* non-crystalline InGaZnO4 formed by cooling at 270 kelvin per picosecond, Ga atom (with a share of the trapped electrons; neighbours O at 1.86, 1.91 and 2.17 Å; nearest metal Ga at 2.53 Å; 2.53 Å from the defect) at interstitial H (charge -1; as a hydroxyl; nearest metals Zn at 2.4 Å, Zn at 2.5 Å, Ga at 2.5 Å, Zn at 2.9 Å and Zn at 3.1 Å): LAK on r2SCAN geometries (remark: such values missed their lab check; a learned potential made the glass; metals trap two of the electrons, and in HSE06 such forms are almost never as stable as charge +1) ⁷¹Ga C_Q 37.7 MHz, EFG asymmetry parameter η 0.84